First-principles data

* CuSnZn<sub>2</sub>O<sub>4</sub> (space group C2/m), -1.5% biaxial strain in the (001) plane: PET-OMat-S (machine-learned potential) strain energy per atom 2.576 meV atom⁻¹, average in-plane stress (tensile positive) -2.072 GPa